| crystal | method | remark | added surface stress [N/m] |
|---|---|---|---|
| fluorine on the Si(111) surface strained by +0.6% | VASP (PBE) | counted from the hydrogen-terminated face | -0.367 |